r²SCAN+U gives Mn1 O12 P4 (space group P21, No. 4) an elastic stiffness constant C46 of -3.5 GPa. r2SCAN predicts that Ba3 C4 Ir1 (space group C2/m, No. 12) has an elastic stiffness constant C46 of 8.9 GPa. r2SCAN gives La2Ir2Ge2C (space group C2/m) an elastic stiffness constant C44 of 83.9 GPa, an elastic stiffness constant C55 of 37.0 GPa, an elastic stiffness constant C66 of 46.9 GPa, an elastic stiffness constant C15 of -4.9 GPa, an elastic stiffness constant C25 of 4.0 GPa and an elastic stiffness constant C35 of -24.8 GPa. r2SCAN predicts that Al2 Ir3 Ta1 (space group P4/mmm, No. 123) has an elastic stiffness constant C11 of 489 GPa, an elastic stiffness constant C12 of 144 GPa, an elastic stiffness constant C13 of 182 GPa, an elastic stiffness constant C33 of 435 GPa, an elastic stiffness constant C44 of 161 GPa and an elastic stiffness constant C66 of 126 GPa. r2SCAN predicts that Al1 Ga2 Pt4 Sr1 (space group R-3m, No. 166) has an elastic stiffness constant C11 of 206 GPa, an elastic stiffness constant C12 of 120 GPa, an elastic stiffness constant C13 of 71.8 GPa, an elastic stiffness constant C33 of 114 GPa, an elastic stiffness constant C44 of 39.1 GPa and an elastic stiffness constant C14 of 0.8 GPa. r2SCAN predicts that Sc4SbAs3 (space group Cmmm) has an elastic stiffness constant C44 of 42.3 GPa, an elastic stiffness constant C55 of 79.0 GPa and an elastic stiffness constant C66 of 41.8 GPa. r2SCAN predicts that Cu2 O12 S3 (space group R-3, No. 148) has an elastic stiffness constant C11 of 104 GPa, an elastic stiffness constant C12 of 23.6 GPa, an elastic stiffness constant C13 of 40.8 GPa, an elastic stiffness constant C33 of 101 GPa, an elastic stiffness constant C44 of 41.5 GPa and an elastic stiffness constant C14 of -5.9 GPa. r2SCAN predicts that Au1 La1 Si2 (space group Cmcm, No. 63) has an elastic stiffness constant C44 of 57.0 GPa, an elastic stiffness constant C55 of 45.0 GPa and an elastic stiffness constant C66 of 72.3 GPa.